Calculated properties

Within DFT-PBEsol, trigonal Ba2Sr3Ta4O15 in P3m1 is found to have a hole conductivity effective mass (directional harmonic mean) of 1.512 m0. Within r2SCAN+D3(BJ)-ATM, orthorhombic Bi2SeO6 in Ccce (remark: doubtful) is found to have a hole conductivity effective mass (directional harmonic mean) of 1.626 m0. Within DFT (LDA), orthorhombic MgPb2S3 in Immm (remark: doubtful) is found to have a hole conductivity effective mass (directional harmonic mean) of 0.259 m0. triclinic Ba2SbAs3P2 in P1 was studied in DFT-r2SCAN, where its hole conductivity effective mass (directional harmonic mean) equals 0.455 m0 and its BaAs2P–BaSb2P mixing energy (C2/m endmembers as reference) equals 10.83 meV per atom. monoclinic HgTlInPbBr4 in Cm was studied in DFT-r2SCAN, where its hole conductivity effective mass (directional harmonic mean) equals 0.644 m0, its shear modulus (VRH average) equals 7.18 GPa, its Young's modulus (Voigt–Reuss–Hill average) equals 18.82 GPa, its HgTl2PbBr4–HgIn2PbBr4 mixing energy (C2/m endmembers as reference) equals -0.340 meV per atom, its Poisson's ratio (Voigt–Reuss–Hill average) equals 0.311 and its longitudinal wave speed c_L in a polycrystal equals 2.024 km/s. Within OFR2, Y3NbO7 in C2221 is found to have a hole conductivity effective mass (directional harmonic mean) of 1.894 m0. Li2SeI6 in R-3 was studied in rVV10, where its hole conductivity effective mass (directional harmonic mean) equals 1.008 m0, its shear modulus (VRH average) equals 9.72 GPa, its Young's modulus (Voigt–Reuss–Hill average) equals 24.84 GPa, its elastic stiffness c11 equals 37.47 GPa and its elastic stiffness c12 equals 11.15 GPa. Within DFT-PBEsol, orthorhombic Cs4Pb2Cl4IBr3 in Amm2 is found to have a hole conductivity effective mass (directional harmonic mean) of 0.372 m0 and a Cs2PbCl2Br2–Cs2PbCl2I2 mixing energy (I4/mmm endmembers as reference) of 1.740 meV per atom. Within DFT (LDA), a sheet of SiSb2Te4 in R-3m (2 layers) is found to have a hole conductivity effective mass (directional harmonic mean) of 0.344 m0. orthorhombic gallium orthotantalate in Pbcn was studied in DFT-PBEsol, where its hole conductivity effective mass (directional harmonic mean) equals 1.628 m0, its shear modulus (VRH average) equals 116.3 GPa, its Young's modulus (Voigt–Reuss–Hill average) equals 300.5 GPa, its Poisson's ratio (Voigt–Reuss–Hill average) equals 0.291 and its longitudinal wave speed c_L in a polycrystal equals 6.924 km/s. Within DFT-PBEsol, orthorhombic BeSiAs2 in Pmn21 (remark: doubtful) is found to have a hole conductivity effective mass (directional harmonic mean) of 0.406 m0. Within TM, Cs2HfCl4Br2 in C2/m (remark: doubtful) is found to have a hole conductivity effective mass (directional harmonic mean) of 3.283 m0. Within LAK, orthorhombic Ge2TiSiO8 in Pmmm is found to have a hole conductivity effective mass (directional harmonic mean) of 1.567 m0. rhombohedral GeBi2Se4 in R-3m was studied in DFT-r2SCAN, where its hole conductivity effective mass (directional harmonic mean) equals 0.269 m0. AgZnPS4 in I-4 was studied in WC, where its hole conductivity effective mass (directional harmonic mean) equals 0.767 m0, its shear modulus (VRH average) equals 14.71 GPa, its Young's modulus (Voigt–Reuss–Hill average) equals 39.06 GPa, its elastic stiffness c11 equals 53.54 GPa, its elastic stiffness c12 equals 21.46 GPa and its elastic stiffness c13 equals 35.06 GPa. trigonal CaBi2O6 in P-31m was studied in DFT (LDA) (remark: doubtful), where its hole conductivity effective mass (directional harmonic mean) equals 3.173 m0.